Simulation summary

Formula	Symmetry	Functional	Result
Ga3Zn3Nb	R-3m	r2SCAN meta-GGA	avg. Bader vol. (Nb) 15.4 Å3; avg. Bader vol. (Zn) 16.3 Å3; avg. Bader vol. (Ga) 17.6 Å3
Al2GaZr2	Fdd2	r2SCAN meta-GGA	avg. Bader vol. (Zr) 16.8 Å3; avg. Bader vol. (Ga) 22.2 Å3; avg. Bader vol. (Al) 18.1 Å3
Ga3LaCa2	Cmmm	r2SCAN meta-GGA	avg. Bader vol. (Ca) 14.8 Å3; avg. Bader vol. (La) 25.2 Å3; avg. Bader vol. (Ga) 32.2 Å3
NiGdKO3	Cmcm	r2SCAN+U	avg. Bader vol. (K) 21.0 Å3; avg. Bader vol. (Gd) 14.8 Å3; avg. Bader vol. (Ni) 11.3 Å3; avg. Bader vol. (O) 17.4 Å3
C22H32Cl2Cu2N6O10	P-1	r2SCAN+rVV10	avg. Bader vol. (N) 11.5 Å3; avg. Bader vol. (H) 5.5 Å3; avg. Bader vol. (Cu) 12.2 Å3; avg. Bader vol. (C) 8.9 Å3; avg. Bader vol. (O) 16.4 Å3; avg. Bader vol. (Cl) 5.3 Å3
Ruddlesden-Popper Mn3Ca4O10	-	r2SCAN+U	avg. Bader vol. (Ca) 11.2 Å3; avg. Bader vol. (Mn) 6.5 Å3; avg. Bader vol. (O) 12.0 Å3
ZnHf2Ge2	C2/m	r2SCAN meta-GGA	avg. Bader vol. (Hf) 15.4 Å3; avg. Bader vol. (Zn) 14.7 Å3; avg. Bader vol. (Ge) 20.4 Å3
RuDy2B6	Pbam	r2SCAN meta-GGA	avg. Bader vol. (Dy) 13.4 Å3; avg. Bader vol. (Ru) 14.6 Å3; avg. Bader vol. (B) 9.1 Å3
AgTeCl5	Cc	r2SCAN+rVV10	avg. Bader vol. (Ag) 21.7 Å3; avg. Bader vol. (Te) 20.8 Å3; avg. Bader vol. (Cl) 30.3 Å3
Cu4AuZn8	I4/mmm	r2SCAN meta-GGA	avg. Bader vol. (Cu) 12.5 Å3; avg. Bader vol. (Au) 21.7 Å3; avg. Bader vol. (Zn) 13.2 Å3
YTaP2O12S	Cc	r2SCAN meta-GGA	avg. Bader vol. (Y) 12.8 Å3; avg. Bader vol. (Ta) 9.2 Å3; avg. Bader vol. (P) 2.8 Å3; avg. Bader vol. (S) 3.4 Å3; avg. Bader vol. (O) 16.9 Å3
Bi4BaO6Cl2	I4/mmm	r2SCAN+rVV10	avg. Bader vol. (Ba) 23.1 Å3; avg. Bader vol. (Bi) 20.6 Å3; avg. Bader vol. (O) 13.8 Å3; avg. Bader vol. (Cl) 27.4 Å3
RuKO4	I41/a	r2SCAN meta-GGA	avg. Bader vol. (K) 19.2 Å3; avg. Bader vol. (Ru) 11.3 Å3; avg. Bader vol. (O) 17.5 Å3
C14H13N3O6	P21	r2SCAN+rVV10	avg. Bader vol. (C) 10.1 Å3; avg. Bader vol. (H) 5.3 Å3; avg. Bader vol. (O) 16.7 Å3; avg. Bader vol. (N) 9.4 Å3
BaAcMnS4	Cmcm	r2SCAN meta-GGA	avg. Bader vol. (Ba) 25.4 Å3; avg. Bader vol. (Mn) 9.6 Å3; avg. Bader vol. (Ac) 25.2 Å3; avg. Bader vol. (S) 27.7 Å3
NpK2RbO5	Immm	r2SCAN meta-GGA	avg. Bader vol. (Rb) 26.6 Å3; avg. Bader vol. (K) 20.1 Å3; avg. Bader vol. (Np) 13.0 Å3; avg. Bader vol. (O) 16.9 Å3
RbYbS2O8	P2/c	r2SCAN meta-GGA	avg. Bader vol. (Rb) 26.2 Å3; avg. Bader vol. (Yb) 11.8 Å3; avg. Bader vol. (S) 3.5 Å3; avg. Bader vol. (O) 15.6 Å3
Pd5LaSb2	Immm	r2SCAN meta-GGA	avg. Bader vol. (La) 22.7 Å3; avg. Bader vol. (Pd) 19.1 Å3; avg. Bader vol. (Sb) 21.0 Å3
Sc3Ir4In	R-3m	r2SCAN meta-GGA	avg. Bader vol. (Sc) 9.3 Å3; avg. Bader vol. (Ir) 22.5 Å3; avg. Bader vol. (In) 14.5 Å3
BiRh3H	Pm-3m	r2SCAN meta-GGA	avg. Bader vol. (Rh) 15.3 Å3; avg. Bader vol. (Bi) 17.4 Å3; avg. Bader vol. (H) 2.8 Å3
ScBiSbO6	P-31c	r2SCAN meta-GGA	avg. Bader vol. (Bi) 15.8 Å3; avg. Bader vol. (Sc) 8.3 Å3; avg. Bader vol. (Sb) 9.0 Å3; avg. Bader vol. (O) 13.9 Å3
Rh2AlBa5O11	Pnma	r2SCAN meta-GGA	avg. Bader vol. (Ba) 23.4 Å3; avg. Bader vol. (Al) 3.4 Å3; avg. Bader vol. (Rh) 10.2 Å3; avg. Bader vol. (O) 14.4 Å3
Ag2Na2Br5	Ima2	r2SCAN+rVV10	avg. Bader vol. (Na) 10.4 Å3; avg. Bader vol. (Ag) 20.6 Å3; avg. Bader vol. (Br) 37.9 Å3
Fe2Mn7Hf3	R-3m	r2SCAN meta-GGA	avg. Bader vol. (Hf) 15.3 Å3; avg. Bader vol. (Mn) 14.6 Å3; avg. Bader vol. (Fe) 14.4 Å3
In6PtLa	P4/mmm	r2SCAN meta-GGA	avg. Bader vol. (La) 27.1 Å3; avg. Bader vol. (Pt) 25.6 Å3; avg. Bader vol. (In) 24.8 Å3
BiOF	P21/c	r2SCAN meta-GGA	avg. Bader vol. (Bi) 19.0 Å3; avg. Bader vol. (O) 16.5 Å3; avg. Bader vol. (F) 14.8 Å3
Pt6MnCr	P-6m2	r2SCAN meta-GGA	avg. Bader vol. (Cr) 9.5 Å3; avg. Bader vol. (Mn) 9.6 Å3; avg. Bader vol. (Pt) 16.8 Å3
AuYTe2	Amm2	r2SCAN+rVV10	avg. Bader vol. (Y) 15.9 Å3; avg. Bader vol. (Au) 24.1 Å3; avg. Bader vol. (Te) 33.9 Å3
Mg14YSb	Amm2	r2SCAN meta-GGA	avg. Bader vol. (Y) 22.0 Å3; avg. Bader vol. (Mg) 20.0 Å3; avg. Bader vol. (Sb) 48.7 Å3
PaCa3Na2Te6	C2/m	r2SCAN+rVV10	avg. Bader vol. (Na) 9.9 Å3; avg. Bader vol. (Ca) 14.8 Å3; avg. Bader vol. (Pa) 23.5 Å3; avg. Bader vol. (Te) 49.1 Å3
Ga4ScCa3	P4/mmm	r2SCAN meta-GGA	avg. Bader vol. (Ca) 14.7 Å3; avg. Bader vol. (Sc) 12.7 Å3; avg. Bader vol. (Ga) 31.2 Å3
Pu2NaF7	R-3m	r2SCAN+U	avg. Bader vol. (Na) 9.0 Å3; avg. Bader vol. (Pu) 17.9 Å3; avg. Bader vol. (F) 15.8 Å3